Calculated properties

1. ScAgSi2O6 in #15: r²SCAN Pugh's ratio B/G 2.17, speed of sound (longitudinal) 6.79 km s⁻¹, transverse acoustic velocity 3.63 km s⁻¹, mean acoustic wave velocity 4.05 km s⁻¹, T_Debye 532 K, minimum lattice thermal conductivity κ_min 1.5 W/(m K)
2. AlH4 in #162: r²SCAN+rVV10 Al 3p PDOS per atom integrated over occupied states 1.7, occupied Al 3p band center relative to the valence band maximum -3.01 eV, H 1s PDOS per atom integrated over occupied states 1.1, occupied H 1s band center relative to the valence band maximum -2.28 eV
3. Zr2Ni3P3 in Pnma: r²SCAN average Bader volume of Zr 13.0 Å³, average Bader volume of Ni 11.2 Å³, average Bader volume of P 17.3 Å³
4. ZnAuSb in #216: r²SCAN stiffness coefficient c11 98.7 GPa, stiffness coefficient c12 83.1 GPa, stiffness coefficient c44 17.5 GPa